[r²SCAN] rock salt hafnium monocarbide (remark: without LO-TO splitting): highest phonon wavenumber at q = 0 (without LO–TO splitting) = 421 cm⁻¹